Calculated properties

BeCdGe2P4 (space group I-4); PBEsol (remark: without LO-TO splitting); highest zone-center phonon frequency 535 cm-1
Au2SiSb (space group R3m), with the lattice vectors of Au2GaSb; PBEsol; mean distance to the nearest neighbour 2.688 Å; mean distance from the Si site to its 6 nearest neighbours 2.633 Å